[RPBE] intermetallic Ni2CuAl (space group Pmma), (012)-oriented surface: DFT-RPBE adsorption energy Ead of molecularly adsorbed CO = -1.84 eV